Na2 Pa1 Po3 (space group C2/m, #12) / r2SCAN+rVV10 / CBM effective mass 15.00 m_0